Calculated properties

HgZn3SeTe3 (R3m, No. 160)
functional: PBEsol
lowest zone-center optical phonon frequency (negative if imaginary): 21.58 cm-1